DFT results

1. Hg2STe3Zn2 in Pm, No. 6: Stillinger-Weber (force field) volume 28.3 Å³/atom
2. Br2MoN2W in P-6m2, No. 187: MACE-MPA-0 (machine-learned potential) formation energy 0.19 eV/atom
3. Al2Bi3In2P in Pmm2, No. 25, biaxially strained by +2.4% in the (010) plane, cell otherwise fixed: MACE-MPA-0 (machine-learned potential) energy relative to the unstrained cell 10.10 meV/atom, mean in-plane stress, positive in tension 1.948 GPa
4. MgO2Zn in Pmn21, No. 31, uniaxially strained by +3% along [010]: PET-OMat-S (machine-learned potential) volume 13.0 Å³/atom
5. InB5N4P2 in P3m1: PBE+D3(BJ) density 3.504 g/cm³, mean distance to the nearest neighbour 1.750 Å, lattice constant a 2.630 Å, lattice constant c 22.70 Å, mean distance from the In site to its 3 nearest neighbours 2.343 Å
6. Pr2CuO4 (praseodymium cuprate) in I4/mmm, No. 139: PBEsol (remark: doubtful: the cells may be in different spin or electronic states, so their differences needn't come from the stated change) density of states within about 0.2 eV of the Fermi level 1.935 states/eV per atom, spin polarisation near the Fermi level 96.32 %
7. Hg2SSe in R-3m, No. 166: PET-OMat-S (machine-learned potential) formation energy 0.00 eV/atom
8. stannite Cu2HgSiTe4 in I-42m, No. 121, biaxially strained by -3.6% in the (001) plane, cell otherwise fixed: PBEsol theoretical smallest direct gap 0.327 eV